With HSE06-D3(BJ)//r2SCAN+rVV10, we obtain for the etch step (*O)SiF3 + F(g) → *O• + SiF4(g) (F• breaking the last Si-O back bond, from the Si side; once the site has reacted with 1 HF) on F-decorated α-quartz SiO2(0001), 9.7 F per nm² (1.44 nm² cell) (remark: this method missed its lab check on barriers; semilocal DFT tends to lower or remove radicals' barriers) an activation barrier (from the adsorbed state) of 0.44 eV, a transition-state energy (relative to the separated reactants) of 0.43 eV, a reverse barrier (from the adsorbed products) of 1.32 eV and an overall barrier (largest rise from any state to a later one, desorption included) of 0.44 eV.